r2SCAN predicts that Mn23C6 in No. 225 has a total magnetic moment per atom of 0.29 μ_B/atom.

r2SCAN gives AgZn3Al in No. 8 a closest Zn–Al contact distance of 2.63 Å, a shortest Zn–Zn bond length of 2.64 Å and a closest Ag–Zn contact distance of 2.71 Å.